First-principles data

DFT (r2SCAN) gives a neutral Ga_i center in Ga5Ta6 [P63/mmc, #194] (44-atom cell) a largest shift of a host atom of 0.423 Å. HISS predicts that the (100) surface of Fr2SnI4 [I4/mmm] (9.2 Å film) has an ionization energy of 5.27 eV.